We ran ωB97M-V/SMD//B3LYP-D4 with no outer waters on the uncharged aqueous species [Pt(C$_2$H$_3$O$_2$)(OH)$_3$(H$_2$O)$_2$] (octahedral, singlet, ligand bound by 1 carboxyl O; ligand, in any protonation state: acetate) and found that its Pt partial atomic charge (IAO) is 1.72 e, its q$_{IAO}$(OAc) is -0.56 e, its mean partial charge per coordinated hydroxide in the intrinsic atomic orbital basis is -0.49 e, its IAO charge per coordinated H2O (avg.) is 0.16 e and its IAO charge on the most positive H is 0.451 e.